DFT results

We ran DFT-LDA on AlIn3P2As2 (Pm) (remark: doubtful: it includes the strain energy of another functional's geometry) and found that its energy of mixing ΔE_mix (reference states: In2PAs and Al2PAs, both in space group Pmn21) is 5.786 meV per atom.